Calculated properties

LDA predicts that monoclinic (P21/c) Hf0.5Zr0.5O2 with Y on 6.25% and Ga on 6.25% of cation sites and compensating vacancies on 3.12% of O sites (stress-free, one quasi-random Hf14Zr14Y2Ga2O62 cell) (remark: not checked against measurements) has a smallest pseudocubic lattice constant of 5.091 Å, a b_pc (a_pc ≤ b_pc ≤ c_pc) of 5.133 Å and a longest pseudocubic lattice parameter of 5.247 Å.